1. ZrNiCu4 [F-43m], neutral Zr-site vacancy, 24-atom simulation cell, with respect to the elemental phases: r²SCAN+rVV10 formation energy E_f 4.23 eV